Ba3P2O2S6 (space group P-3m1) by r²SCAN+rVV10 → E(VB) − E(VB−1) 0.28 eV
Na2SnBr6 (space group P-31m) by r²SCAN+rVV10 → E(VB) − E(VB−1) 0.03 eV
PbSnTe2 (space group R3m) by r²SCAN+rVV10 → E(VB) − E(VB−1) 0.90 eV
C9H5ClN2OS (space group P-1) by r²SCAN+rVV10 → E(VB) − E(VB−1) 0.09 eV
Cs3Tb2Br9 (space group R-3c) by r²SCAN+rVV10 → E(VB) − E(VB−1) 0.06 eV
SmZrF7 (space group P21/c) by DFT-r2SCAN → E(VB) − E(VB−1) 0.00 eV
K2SnGeCl6 (space group R3) by r²SCAN+rVV10 → E(VB) − E(VB−1) 2.04 eV
HgZnSe2 (space group R3m) by r²SCAN+rVV10 → E(VB) − E(VB−1) 0.00 eV
BaSm2S4 (space group Pnma) by r²SCAN+rVV10 → E(VB) − E(VB−1) 0.00 eV
CsMo3Br3Cl4 (space group P-31c) by r²SCAN+U+rVV10 → E(VB) − E(VB−1) 0.00 eV
K4Tm3ScSe8 (space group R-3m) by r²SCAN+rVV10 → E(VB) − E(VB−1) 0.00 eV
C15H12N2O (space group P-1) by r²SCAN+rVV10 → E(VB) − E(VB−1) 0.06 eV